Calculated properties

Task: estimate the r²SCAN result for Ni on the Rh site (Ni_Rh) in Mg₂RhSn [P6₃/mmc, #194] (1 out of 8).
Answer: substitutional energy 0.85 eV